DFT results

α-gallium nitride, Pt dopant on a Ga site, charge 0, spin 3/2, about C3v symmetry, nucleus: Ga with 4 N at 1.93 to 1.95 Å, 3.21 Å from the atom with the most spin, mean of 6 alike
functional: r2SCAN on HSE06 geometries
remark: the isotropic part lacks core polarization; in a test radical the isotropic part was over 25% off the all-electron value
gallium-69 contact hyperfine constant: -5.42 MHz
b(⁶⁹Ga) (axial hf term, A∥ = a + 2b): -0.71 MHz